Calculated properties

[r2SCAN] CaZnS2 (P6_3mc): cell volume per atom = 22 A^3/atom